DFT results

compound; space group; functional; remark; result
monoclinic Ca6SeTe5; No. 12; PBEsol; -; "elastic Debye temperature 261.3 K; hole mass (harmonic mean over directions) 0.314 m_e"
orthorhombic SrMgZn2F8; No. 65; PBEsol; -; elastic Debye temperature 384.8 K
rhombohedral Cr2RhN; No. 160; PBEsol; -; elastic Debye temperature 626.1 K
Mg2La3Au3Sn; Amm2; PBEsol; -; elastic Debye temperature 207.4 K
orthorhombic ordered MgSe0.25Te0.75; No. 38; PBEsol; -; elastic Debye temperature 194.7 K
rhombohedral La2PtPd; No. 166; PBEsol; -; elastic Debye temperature 184.5 K
rhombohedral ScZrP2; No. 166; PBEsol; -; elastic Debye temperature 513.5 K
orthorhombic Cd2HgSSe2; No. 36; PBEsol; -; elastic Debye temperature 174.1 K
orthorhombic Cu3SbTe4; No. 31; PBEsol; -; elastic Debye temperature 188.7 K
TlIn2N3O6; C2; MACE-MPA-0 (machine-learned potential); doubtful: it relaxed to a cell whose proportions differ from the given one's by over 8%; elastic Debye temperature 122.9 K
monoclinic Ba2LuScAu2Te6; No. 12; PBEsol; -; elastic Debye temperature 171.6 K
Nb6Ta5Ti; Immm; MACE-MPA-0 (machine-learned potential); -; elastic Debye temperature 160.6 K
rhombohedral ordered Zn0.5Cd0.5SnO3; No. 155; MACE-MPA-0 (machine-learned potential); -; elastic Debye temperature 456.7 K
W3Mo3Al2; Pmm2; r2SCAN; -; elastic Debye temperature 455.8 K
tetragonal BaLa3; No. 123; PBEsol; -; elastic Debye temperature 147.3 K
orthorhombic BaAg5Ga2; No. 71; PBEsol; -; elastic Debye temperature 194.8 K
NiTaO4; I41md; PBEsol; -; elastic Debye temperature 507.7 K
BaSrCa4P2Sb2; I4mm; r2SCAN; -; elastic Debye temperature 196.7 K
monoclinic ordered Zr0.625Ti0.375Se; No. 8; PET-MAD-S 1.6 (machine-learned potential); -; elastic Debye temperature 372.9 K
monoclinic La2PtSi2; No. 12; PBEsol; -; elastic Debye temperature 271.1 K
monoclinic Ba3In2Bi4; No. 12; PBEsol; -; elastic Debye temperature 132.2 K
trigonal TiVN; No. 156; PBEsol; -; elastic Debye temperature 700.8 K
rhombohedral Ga4AlN2P3; No. 160; PET-OMAD-S (machine-learned potential); -; elastic Debye temperature 449.3 K
monoclinic La3Ni4Si2; No. 12; PBEsol; -; elastic Debye temperature 246.6 K